Calculated properties

Na3Ga5S6 (No. 12) / DFT-r2SCAN / ε∞ (r2SCAN): 5.43
Cs2NaAlP2 (Ibam) / DFT-r2SCAN / ε∞ (r2SCAN): 5.71
Hg3Po2Cl2 (I213) / DFT-r2SCAN / ε∞ (r2SCAN): 8.44
beta-Zn2P2O7 (C2/m) / DFT-r2SCAN / ε∞ (r2SCAN): 3.03
orthorhombic perovskite YGaO3 / DFT-r2SCAN / ε∞ (r2SCAN): 4.20
BaTaVO6 (No. 7) / DFT-r2SCAN / ε∞ (r2SCAN): 4.89
PbI2 (Fd-3m) / DFT-r2SCAN / ε∞ (r2SCAN): 5.38 [experiment: PbI2 (P-3m1): electronic permittivity 5.9 (along c, infrared reflectivity)]
Cs2Nb2OSe5 (No. 4) / DFT-r2SCAN / ε∞ (r2SCAN): 5.55
anatase-type zirconium dioxide / DFT-r2SCAN / ε∞ (r2SCAN): 4.12 [experiment: ZrO2 (phase not stated): electronic permittivity 4.84]
AlHfF7 (No. 67) / DFT-r2SCAN / ε∞ (r2SCAN): 2.31
Rb2LiPS4 (No. 15) / DFT-r2SCAN / ε∞ (r2SCAN): 3.19
tetragonal LiYO2 (No. 141) / DFT-r2SCAN / ε∞ (r2SCAN): 3.53